{"formula": "Li2In2Se3S", "sg": "C2", "xc": "r2SCAN+rVV10", "formation energy from the elements [eV/atom]": -1.05}
{"formula": "Cs2PtU3O12 (cesium platinum uranium oxide)", "sg": "R-3m", "xc": "HSE06 hybrid DFT", "calculated energy gap [eV]": 2.97}
{"formula": "intermetallic Co8Pt3", "sg": "C2/m", "xc": "r2SCAN meta-GGA", "mean atomic volume [A^3/atom]": 12.2}
{"formula": "KSc2InS4", "sg": "P-6m2", "xc": "r2SCAN + spin-orbit coupling", "hole-band spin splitting [meV]": 0.00, "spin-orbit-induced spin splitting in the conduction band [meV]": 0.00, "conduction-band spin-splitting constant α [eV Å]": 0.07}
{"formula": "Sr2CuSbS5", "sg": "Cmc21", "xc": "HSE06 hybrid DFT", "calculated energy gap [eV]": 0.40}
{"formula": "Cr2SeS3", "sg": "P3m1", "xc": "r2SCAN+rVV10 shifted to the HSE06 gap", "calculated absorption onset relative to the band gap [eV]": 0.10, "photon energy at which the direct absorption coefficient reaches 10 μm⁻¹ [eV]": 1.01, "α_direct at λ = 589 nm [per μm]": 20, "ideal PCE at 0.5 μm absorber thickness (direct transitions only) [%]": 19.1}
{"formula": "SrEu(CN2)Cl2", "sg": "Cm", "xc": "r2SCAN shifted to the HSE06 gap", "index of refraction at 589 nm for light polarized 25° from the c-axis": 1.74, "n (E ∥ b, λ = 589 nm)": 1.76, "principal refractive index at 589 nm (17° from a)": 1.98}
{"formula": "intermetallic Sc6RuPt5", "sg": "Cmmm", "xc": "r2SCAN meta-GGA", "Sc 3d partial density of states at the Fermi level per eV per Sc atom": 0.42, "Ru 4d partial density of states at the Fermi level per eV per Ru atom": 0.65, "Pt 5d partial density of states at the Fermi level per eV per Pt atom": 0.28}
{"formula": "C4H14Al2N2O10P2", "sg": "P21/c", "xc": "r2SCAN+rVV10", "stiffness coefficient c44 [GPa]": 28.3, "stiffness coefficient c55 [GPa]": 27.8, "stiffness coefficient c66 [GPa]": 28.6, "stiffness coefficient c15 [GPa]": 13.1, "stiffness coefficient c25 [GPa]": 5.9, "stiffness coefficient c35 [GPa]": 25.2}
{"formula": "MoCr2Si (molybdenum chromium silicide)", "sg": "Ama2", "xc": "r2SCAN meta-GGA", "shear modulus G [GPa]": 140, "elastic modulus [GPa]": 341, "Poisson coefficient": 0.22, "density [g/cm3]": 7.44, "bulk modulus of elasticity [GPa]": 201, "universal anisotropy factor A_U": 0.07}
{"formula": "DyFe2B2 (dysprosium iron boride)", "sg": "I4/mmm", "xc": "r2SCAN meta-GGA", "Fe-site V_zz [×10²¹ V/m²]": -0.98, "iron electric field gradient (EFG) asymmetry parameter": 0.00, "B-site V_zz [×10²¹ V/m²]": 0.79, "boron electric field gradient (EFG) asymmetry parameter": 0.00, "magnitude of the B quadrupole coupling constant [MHz]": 0.771, "maximum boron nuclear quadrupole resonance (NQR) frequency [MHz]": 0.385}
{"formula": "intermetallic La3NiAg", "sg": "C2/m", "xc": "r2SCAN meta-GGA", "mean net atomic charge of La from Bader analysis [e]": 0.92, "mean net atomic charge of Ni from Bader analysis [e]": -1.40, "mean net atomic charge of Ag from Bader analysis [e]": -1.36}